r2SCAN on HSE06 geometries run on AlN, vacancy-vacancy pair (V_Al–V_N), charge +1, spin 1/2, about C1 symmetry, nucleus: N with 3 Al at 1.79 to 1.82 Å, 3.4 Å from the atom with the most spin (remark: in a test radical the isotropic part was over 25% off the all-electron value) finished: isotropic ¹⁴N hyperfine coupling a = 6.73 MHz, axial ¹⁴N hyperfine coupling b (A∥ = a + 2b) = 3.80 MHz
r2SCAN+rVV10//rev-vdW-DF2 run on reaction Ir(acac)2* → Ir(acac)* + acac* on Si-terminated IrSi(011) (axes b < a < c), acac: acetylacetonate (remark: this method puts whole depositions too far uphill) finished: reaction energy (each species adsorbed separately) = -0.57 eV
PBE0-D3(BJ)/SMD//B3LYP-D4 run on the aqueous cleavage of the Si-Ge bond of Si(OH)3-GeH3 (a cluster model of SiGe) by F⁻, 3 further explicit waters, etchant at 1 mol/L, associative path (remark: this method missed its lab check) finished: Gibbs energy of the reactant complex relative to the separated reactants (25 °C) = 9.3 kJ/mol, Gibbs energy of the first transition state relative to the separated reactants (Si-F forms, 25 °C) = 41.1 kJ/mol, Gibbs energy of the first intermediate relative to the separated reactants (adduct, 25 °C) = 32.3 kJ/mol, Gibbs energy of the second transition state relative to the separated reactants (Si-Ge breaks, 25 °C) = 34.5 kJ/mol, Gibbs energy of the second intermediate relative to the separated reactants (with the bond broken and a new group on the center, 25 °C) = 1.7 kJ/mol, Gibbs energy of the third transition state relative to the separated reactants (H transfer, 25 °C) = 13.8 kJ/mol
r2SCAN+rVV10//rev-vdW-DF2 run on SiCH3 adsorbed on Si-terminated C49-TiSi2(021) (axes a < c < b) (remark: the same calculation in rev-vdW-DF2 missed its lab check) finished: formation energy (against CH4(g), SiH4(g) and H2(g)) = -0.51 eV
r2SCAN run on LuAl₂ in Fd3̄m, no. 227, Al_Lu–V_Lu defect complex (remark: not checked against measurements) finished: binding energy (positive if they attract) (Lu vacancy and Al on Lu's site) = -0.09 eV
CCSD(T)//ωB97X-D3(BJ) run on the gas-phase dissociative electron attachment e⁻ + GeCl(NH2) → Ge(NH2) + Cl⁻ (remark: not checked against measurements) finished: thermochemical threshold energy at 0 K = 0.62 eV
HSE06 on r2SCAN+rVV10 geometries run on tetragonal (P42/nmc) Hf0.5Zr0.5O2 with Gd on 6.25% of the cation sites and compensating vacancies on 1.56% of the O sites, clamped to the polar phase's (111) plane at -1% biaxial strain, in its own lowest orientation, one quasi-random Hf15Zr15Gd2O63 cell (remark: not checked against measurements; 4f levels left out) finished: calculated band gap (counting any defect levels) = 5.71 eV
ωB97M(2)//PBE0-D3(BJ) run on gas-phase reaction ZrCp2I2 → ZrCp2I + I (remark: not checked against measurements) finished: bond dissociation enthalpy at 298 K = 291.2 kJ/mol
HISS run on Ga dangling bond back-bonded to three N atoms near the interface of SiO₂ on the polar faces of Al₀.₂₅Ga₀.₇₅N, 0.6 Å into the Al0.25Ga0.75N from interface 1, the metal face, (0001), of Al0.25Ga0.75N against SiO2, total charge 0, reaction: among the atoms of Ga• + HF, a step that breaks O-H and forms O-H (remark: one path at one site in one model; a more direct path may be much lower; not checked against measurements) finished: energy of the transition state relative to the neutral dangling bond alone and HF in the gas = 0.30 eV
transition-state theory on rev-vdW-DF2//r2SCAN+rVV10 run on bare W(110) surface, reaction Hf(OiPr)4 → C12H27HfO4* + H* (by C-H scission; Hf(OiPr)4 = tetraisopropoxohafnium) at a full inhibitor layer of butanethiol (bound by BuSH → C4H9* + S* + ½ H2; 2.7 per nm²), less one molecule per cell,, supercell area 1.48 nm², p_gas = 10 Pa (remark: not checked against measurements; a higher saddle may lie on the way; an unconfirmed saddle; no path to this product was searched; the inhibitors move aside, over an unknown barrier; with estimated vibrations) finished: log10 of the reverse rate constant in s⁻¹ (250 °C) = 0.6
LAK on r2SCAN+rVV10 geometries run on tantalum-doped 2H-MoS₂ (P63/mmc) at a doping concentration of 2.3×10²¹ cm⁻³ (12.5% of Mo sites), bulk layered host at its undoped r2SCAN+rVV10 lattice constants, regularly spaced neutral dopants, without spin-orbit effects (remark: not checked against measurements) finished: energy of the conduction valley at K relative to the band edge (undoped host) = 0.039 eV
PBE0-D3(BJ)//ωB97X-D3(BJ) run on the gas-phase dissociative electron attachment e⁻ + As(NCO)3 → As(NCO)2 + NCO⁻ (remark: not checked against measurements) finished: thermochemical threshold energy at 0 K = -0.18 eV
CCSD(T)//ωB97X-D3(BJ) run on gas-phase dissociative ionization e⁻ + BMe(OMe)2 → B(OMe)2⁺ + CH3 + 2 e⁻ (remark: not checked against measurements) finished: thermochemical threshold energy at 0 K = 10.54 eV
r2SCAN ΔSCF on r2SCAN+rVV10 geometries run on pristine Rh(111), C atom (bonded to 2 F and C, and to Rh of the surface; one of 2 alike) of intact adsorbed hexafluorobutadiene, coverage = 1.01/nm2 (remark: its lab check passed, but had no case like this) finished: core-level C 1s binding energy (from the Fermi level, calibrated to one measured line) = 287.19 eV
r2SCAN on HSE06 geometries run on β-Ga₂O₃, N-H pair (N_O–Hᵢ), charge +1, spin 1/2, on the O site with 3 Ga at a mean 1.87 Å, about C1 symmetry, nucleus: O with 3 Ga at 1.84 to 1.96 Å, 2.68 Å from the atom with the most spin (remark: this charge is never the stable one) finished: quadrupole coupling eQVzz/h of ¹⁷O = 5.39 MHz, net spin on the atom (in its Voronoi cell) = 0.061 electrons
rev-vdW-DF2 run on Al(CH₃)Cl₂* fragmentation step giving AlCl₂* + CH₃* on a CoAl(110) slab with an Al/Co mixed termination (remark: this method puts whole depositions too far uphill) finished: reaction energy (each species adsorbed separately) = -0.36 eV
r2SCAN+rVV10 run on a free-standing (001) film of 6 cation layers cut from antipolar orthorhombic (Pbca) HfO2, indexed on a 10.0 × 5.2 × 5.0 Å cell, at -1.5% biaxial strain, bare (remark: not checked against measurements) finished: mean bond length of O bound to 2 cations (at the surface) = 1.97 Å, mean Bader charge of O bound to 2 cations (at the surface) = -1.23 e, mean bond length of O bound to 3 cations (at the surface) = 2.10 Å, mean Bader charge of O bound to 3 cations (at the surface) = -1.29 e, mean bond length of O bound to 4 cations (at the surface) = 2.17 Å, mean Bader charge of O bound to 4 cations (at the surface) = -1.32 e
r2SCAN on r2SCAN+rVV10 geometries run on bare RuAl(110) surface, I atom (bonded to Hf, and to 2 Ru of the surface; one of 2 alike) of intact adsorbed HfI4, coverage = 1.00/nm2 (remark: partly dissociated, with a bond stretched by over 18%) finished: Bader charge of I (ground state) = -0.43 e, Bader charge of I (with the core hole, counting its charge) = -0.04 e, adsorbate's gain of Bader electrons with the core hole (which overstates the charge transfer) = 0.76
r2SCAN+rVV10 on r2SCAN geometries run on Si(111), with one H on each top Si atom, then modified (added HF: 1.7 per nm²), recoil ejection of SiHF2 from the surface, kick along the outward normal to the group SiHF2 as a whole, which has 1 Si-Si bond to the surface and whose Si lies 0.65 Å below the highest atom, 1.15 nm² cell at 0 K (remark: the same calculation in r2SCAN missed its lab check on differences between elements' cohesive energies) finished: frozen-atom removal energy (to take neutral SiHF2 far away with every atom frozen) = 3.15 eV
PBEsol run on wurtzite AlN with Ca on 25% of the cation sites and Hf on 25% of the cation sites, stress-free, one quasi-random Al24Ca12Hf12N48 cell finished: static permittivity perpendicular to c (at fixed strain) = 10.96, static permittivity along c (at fixed strain) = 15.21
ωB97M-V//PBE0-D3(BJ) run on the gas-phase reaction TiCl3(OEt) → TiCl3(OH) + C2H4 (remark: not checked against measurements) finished: activation enthalpy at 298 K (one step) = 228.5 kJ/mol, Gibbs energy of activation at 298 K and 1 bar (one step) = 227 kJ/mol, Gibbs energy of activation at 500 K and 1 bar (one step) = 226 kJ/mol, Gibbs energy of activation at 700 K and 1 bar (one step) = 224 kJ/mol
r2SCAN with semicore states run on a-In-Ga-O (cation ratio In:Ga = 2:1), O atom (bonded to 2 In and 1 Ga at 1.86 to 2.29 Å), undefected host, quenched structure no. 1 (remark: such values missed their lab check; a learned potential made the glass) finished: quadrupole coupling C_Q of ¹⁷O = 5.82 MHz
PBEsol on r2SCAN geometries run on Ru in P6₃/mmc, no. 194, Pb substituting for Ru at the unstable stacking fault for 1/3[11̄00] slip on (0001) (remark: not checked against measurements; the reference site may not be converged) finished: segregation energy (on the site nearest the fault plane, negative if bound) = -0.999 eV
LAK on r2SCAN geometries run on amorphous In-Ga-Zn oxide (In:Ga:Zn = 3:1:1), O atom (bonded to 2 In and 1 Ga; 3.20 Å from the defect) at interstitial H (charge -1; as H on metal; nearest metals In at 1.8 Å, Ga at 1.9 Å, In at 2.8 Å, In at 3.0 Å and In at 3.2 Å) (remark: such values missed their lab check; a learned potential made the glass; usually not the lowest form at this charge) finished: quadrupole coupling C_Q of ¹⁷O = 3.65 MHz
r2SCAN+rVV10 on rescaled PBEsol geometries run on Cu in Fm3̄m, no. 225, foreign Mo atom on the (111) crystal face, stepped (557) surface, unreconstructed, close-packed {100}-faceted steps, 12.4 Å terraces, atomic Mo adsorbed at fcc terrace sites 7.6 Å apart parallel to the step (remark: relaxed with another moment than this method's; a lower electronic state may be missing) finished: magnetic moment of Mo = 3.7 μB
ωB97M-V/SMD//B3LYP-D4 with 12 explicit outer waters run on aqueous [FeF4(H2O)2]⁻, octahedral, sextet finished: total intrinsic atomic orbital charge on the outer waters = -0.06 e
PBEsol run on Re at the Σ9 (114)[1-10] symmetric tilt grain boundary in bcc Mo, one solute atom per 0.84 nm² (remark: only its sign in r2SCAN was checked against measurements) finished: Rice-Wang change in the work of separation per solute atom (negative if embrittling) (solute at its most stable site on either fracture surface) = 0.42 eV
RPBE//r2SCAN+rVV10 run on β-Si3N4(0001) with 6.0 OH and 6.0 NH per nm², etch step (*N)2(*NH)SiF + HF(g) + HF(g) → (*N)(*NH)SiF2 + *NH + HF(g) (HF breaking the Si-N back bond (to *N), with a second HF as the proton's relay), 1.50 nm² cell (remark: r2SCAN+rVV10 missed its lab check on barriers; the surface is metastable, as it has a lower form) finished: activation barrier (from the adsorbed state) = 1.05 eV, transition-state energy (relative to the separated reactants) = 0.86 eV, reverse barrier (from the adsorbed products) = 0.18 eV
rev-vdW-DF2 on r2SCAN+rVV10 geometries run on one Cr atom on free-standing nanoporous graphene with a F-terminated one-ring pore (6 C atoms removed, 6 rim atoms each bonded to one F) (remark: the same calculation in r2SCAN+rVV10 missed its lab check) finished: energy relative to the free atom (at the transition state for passing through) = -0.03 eV, energy relative to an adatom on the pristine sheet (at the transition state for passing through) = 0.38 eV
r2SCAN run on a-InGaZnO (In:Ga:Zn = 1:3:6), O atom (bonded to 1 Ga and 2 Zn; 2.83 Å from the defect) at an O vacancy holding one H (charge +1; as H on metal; the missing O was bonded to 2 Ga and 2 Zn; nearest metals Ga at 1.8 Å, Ga at 2.3 Å, Zn at 2.3 Å, Zn at 2.5 Å and Zn at 3.2 Å) (remark: not checked against measurements; a learned potential made the glass; without the cell's charged background, about 0.2 eV higher per unit of positive charge; with the core hole its sign may differ) finished: initial-state O 1s binding-energy shift (relative to its element's mean in the defect-free film) = -0.54 eV, initial-state O 1s binding-energy shift (relative to the same atom without the defect) = -0.24 eV
scalar-relativistic Hartree-Fock run on titanium–lanthanum neutral-atom pair in isolation, pair energy minus the sum of the isolated-atom energies, lowest state found (remark: not checked against measurements) finished: interaction energy (0.3 Å apart) = 7846.2 eV, interaction energy (0.35 Å apart) = 5305.8 eV, interaction energy (0.4 Å apart) = 3748.7 eV, interaction energy (0.45 Å apart) = 2722.2 eV, interaction energy (0.5 Å apart) = 1976.6 eV, interaction energy (0.6 Å apart) = 1074.9 eV
r2SCAN+rVV10 run on polar orthorhombic (Pca21) Hf₀.₅Zr₀.₅O₂ with Al on 18.8% of the cation sites and compensating vacancies on 4.69% of the O sites, 0 GPa, Hf₁₃Zr₁₃Al₆O₆₁ quasirandom supercell, single configuration, single domain, 1-axis on the long axis, 3-axis on the polarization vector as defined from cubic fluorite finished: clamped-ion piezoelectric constant e33 = 0.42 C/m², internal-strain part of the piezoelectric constant e33 = -1.83 C/m², clamped-ion elastic constant C33 = 417 GPa